PtSnO (Pca2_1, no. 29) was studied in PBEsol, where its theoretical band gap equals 0.59 eV.
RbEuO2 (R-3m) was studied in PBEsol+SOC, where its net moment equals 1.49 μB per atom.